{"compound": "VRhTe", "space_group": "#216", "method": "HSE06 hybrid DFT", "remark": "doubtful", "theoretical band gap [eV]": 0.47}
{"compound": "V4CoNi3Si4", "space_group": "Pmm2", "method": "DFT (PBEsol)", "volume [Å³/atom]": 13.2}
{"compound": "W2C (tungsten hemicarbide)", "space_group": "#162", "method": "DFT-LDA", "density of states within about 0.2 eV of the Fermi level [states/eV per atom]": 0.580}
{"compound": "Nb4Zn3", "space_group": "P6/mmm", "method": "PET-OMat-S (machine-learned potential)", "volume [Å³/atom]": 16.5}
{"compound": "Sr2BiSbO6", "space_group": "#148", "method": "N12", "hole mass (harmonic mean over directions) [m_e]": 1.163}
{"compound": "CuAgSb2O4", "space_group": "Pmn21", "method": "HSE06 hybrid DFT", "theoretical band gap [eV]": 1.27}
{"compound": "BaNiGe3", "space_group": "#107", "method": "MACE-MPA-0 (machine-learned potential)", "energy of formation [eV/atom]": -0.45}
{"compound": "InAl4As4Sb", "space_group": "#119", "method": "DFT (PBEsol)", "mean electron mass [m_e]": 0.09}